At the rev-vdW-DF2//r2SCAN+rVV10 level, a full inhibitor layer of 1-octanethiol (bound by OctSH → C8H17S* + ½ H2) on Ru(0001) (clean surface) (1.57 nm² periodic slab, molecular surface concentration 5.7 nm⁻²) (remark: r2SCAN+rVV10 missed its lab check on layers' densities and losses) shows a mean per-molecule reaction energy (ΔE) of -2.54 eV and a ΔE_r of re-attaching the weakest-held molecule of -2.68 eV.

According to ωB97M-V//r2SCAN+rVV10, a full inhibitor layer of trimethoxy(phenyl)silane (bound by SiPh(OMe)3 + H* → SiC8H11O2* + CH4O) on amorphous Si3N4 with 4.3 NH2 and 4.3 NH per nm² (1.16 nm² cell, 1.7 molecules per nm²) (remark: r2SCAN+rVV10 missed its lab check on layers' densities and losses; one patch of a glass that a learned potential made; the slab has a lower form; this layer may not form) has a mean per-molecule reaction energy (ΔE) of -0.55 eV and a ΔE_r of re-attaching the weakest-held molecule of -0.51 eV.

According to HSE06-D3(BJ)//r2SCAN+rVV10, a full inhibitor layer of trichloro(propyl)silane (bound by Si(nPr)Cl3 + H* → SiC3H7Cl2* + HCl) on non-crystalline Al2O3 with 7.2 surface OH groups per square nanometer (1.11 nm² periodic slab, molecular surface concentration 2.7 nm⁻²) (remark: r2SCAN+rVV10 missed its lab check on layers' densities and losses; one patch of a glass that a learned potential made; the slab has a lower form) has a mean per-molecule reaction energy (ΔE) of -1.07 eV and a ΔE_r of re-attaching the weakest-held molecule of -0.99 eV.

According to rev-vdW-DF2//r2SCAN+rVV10, a full inhibitor layer of trimethoxy(propyl)silane (bound by Si(nPr)(OMe)3 → SiC6H15O3* + ½ H2) on Cu(111) (clean surface) (1.48 nm² periodic slab, molecular surface concentration 2.0 nm⁻²) (remark: r2SCAN+rVV10 missed its lab check on layers' densities and losses; the full layer is bonded otherwise than a lone molecule; the full layer is unfavourable at 200 °C and 100 Pa; this layer may not form) has a mean per-molecule reaction energy (ΔE) of 0.12 eV and a ΔE_r of re-attaching the weakest-held molecule of 0.18 eV.

At the rev-vdW-DF2//r2SCAN+rVV10 level, a full inhibitor layer of benzotriazole (bound by benzotriazole + OH* → C6H4N3* + H2O) on non-crystalline SiO2 with 4.1 surface OH groups per square nanometer (1.45 nm² periodic slab, molecular surface concentration 2.1 nm⁻²) (remark: r2SCAN+rVV10 missed its lab check on layers' densities and losses; one patch of a glass that a learned potential made; the full layer is unfavourable at 200 °C and 100 Pa; the slab has a lower form) shows a mean per-molecule reaction energy (ΔE) of 0.26 eV and a ΔE_r of re-attaching the weakest-held molecule of 0.33 eV.

According to r2SCAN+rVV10, a full inhibitor layer of (dimethylamino)trimethylsilane (bound by SiMe3(NMe2) → SiC5H14N* + ½ H2) on Pt(111) (clean surface) (1.67 nm² periodic slab, molecular surface concentration 1.8 nm⁻²) (remark: this method missed its lab check on layers' densities and losses) has a mean per-molecule reaction energy (ΔE) of -1.38 eV and a ΔE_r of re-attaching the weakest-held molecule of -1.21 eV.

At the optB88-vdW//r2SCAN+rVV10 level, a full inhibitor layer of thiophene (bound by thiophene → C4H3S* + ½ H2) on pristine TiN(100) (1.78 nm² periodic slab, molecular surface concentration 3.9 nm⁻²) (remark: r2SCAN+rVV10 missed its lab check on layers' densities and losses; its electronic state is in doubt; this layer may not form) shows a mean per-molecule reaction energy (ΔE) of -0.46 eV and a ΔE_r of re-attaching the weakest-held molecule of -0.49 eV.

At the RPBE//r2SCAN+rVV10 level, a full inhibitor layer of CF3COOH (bound by CF3COOH → C2OF3* + O* + ½ H2) on Mo(110) (clean surface) (1.54 nm² periodic slab, molecular surface concentration 3.9 nm⁻²) (remark: r2SCAN+rVV10 missed its lab check on layers' densities and losses; the first product reacted further) shows a mean per-molecule reaction energy (ΔE) of -2.00 eV and a ΔE_r of re-attaching the weakest-held molecule of -0.66 eV.

At the rev-vdW-DF2//r2SCAN+rVV10 level, a full inhibitor layer of pyridine (bound by pyridine → pyridine*) on wz-CoO(0001) with 5.7 bridging OH nm⁻², as a model of the native oxide on cobalt (1.40 nm² periodic slab, molecular surface concentration 2.8 nm⁻²) (remark: r2SCAN+rVV10 missed its lab check on layers' densities and losses; this layer may not form; this method nearly closes the oxide's gap) shows a mean per-molecule reaction energy (ΔE) of -1.15 eV.

At the r2SCAN+rVV10 level, a full inhibitor layer of diethyl sulfide (bound by Et2S → Et2S*) on non-crystalline HfO2 with 6.7 surface OH groups per square nanometer (1.19 nm² periodic slab, molecular surface concentration 2.5 nm⁻²) (remark: this method missed its lab check on layers' densities and losses; one patch of a glass that a learned potential made; this layer may not form) shows a mean per-molecule reaction energy (ΔE) of -0.90 eV and a ΔE_r of re-attaching the weakest-held molecule of -0.81 eV.

According to optB88-vdW//r2SCAN+rVV10, a full inhibitor layer of acetic acid (bound by AcOH + H* → C2H3O2* + H2) on Si(100)-(2×1):H with one H per dimer atom (1.18 nm² periodic slab, molecular surface concentration 6.8 nm⁻²) (remark: r2SCAN+rVV10 missed its lab check on layers' densities and losses; this layer may not form) has a mean per-molecule reaction energy (ΔE) of -0.88 eV and a ΔE_r of re-attaching the weakest-held molecule of -0.89 eV.

According to rev-vdW-DF2//r2SCAN+rVV10, a full inhibitor layer of benzotriazole (bound by benzotriazole → C6H5N3*) on W(110) (clean surface) (1.48 nm² periodic slab, molecular surface concentration 2.0 nm⁻²) (remark: r2SCAN+rVV10 missed its lab check on layers' densities and losses; sensitive to the site) has a mean per-molecule reaction energy (ΔE) of -5.22 eV and a ΔE_r of re-attaching the weakest-held molecule of -4.48 eV.